DFT results

- (10-10)-oriented hexagonal Pd2ZrSb surface (P6_3/mmc), t_film = 3.8 Å: DFT-PBEsol surface energy 1.83 J/m^2
- (11-20)-oriented trigonal In4P3As surface (P3m1), t_film = 6.3 Å: PET-MAD-S 1.6 (machine-learned potential) surface energy 0.66 J/m^2
- NbMo5 (C2/m), (010) surface, 6.7 Å film: WC (remark: doubtful: it includes the strain energy of another functional's geometry) surface energy 3.23 J/m^2
- (0 0 1)-oriented tetragonal AlNi4 surface (I4/m), t_film = 5.3 Å: DFT-r2SCAN surface energy 2.49 J/m^2